scalar-relativistic r2SCAN gives the nitrogen–sulfur neutral-atom pair in isolation (lowest-energy electronic solution found, vs. two non-interacting atoms) (remark: not checked against measurements) a potential energy of interaction with the atoms 0.8 Å apart of 67.18 eV, a potential energy of interaction with the atoms 0.9 Å apart of 35.01 eV, a potential energy of interaction with the atoms 1 Å apart of 16.09 eV, a potential energy of interaction with the atoms 1.1 Å apart of 5.360 eV, a potential energy of interaction with the atoms 1.2 Å apart of -0.473 eV and a potential energy of interaction with the atoms 1.3 Å apart of -3.413 eV.